Simulation summary

crystal  theory  result
CN-for-S substitution in a suspended 2H-MoS$_2$ monolayer  r²SCAN+rVV10  charge state with the lowest formation energy at midgap E$_F$ 0.00 e
a vacancy of W beside an adatom of H in free-standing monolayer 2H-WSe2  dielectric-dependent range-separated hybrid r²SCAN  charge state with the lowest formation energy at midgap E$_F$ 0.00 e; highest thermodynamically stable charge state 1 e; lowest accessible stable charge state q -2 e